Task: estimate the r²SCAN result for ordered Cd0.25Zn0.75S (P-43m, No. 215).
Answer: crystallographic density Dx 4.33 g/cm^3, signed distance to the hull of all other phases (positive above) 18 meV per atom and atomization energy per atom 3.08 eV/atom

Task: estimate the r2SCAN+rVV10 result for In4LaCsI8 (P1, No. 1).
Answer: crystallographic density Dx 5.13 g/cm^3, signed distance to the hull of all other phases (positive above) 38 meV per atom and atomization energy per atom 2.97 eV/atom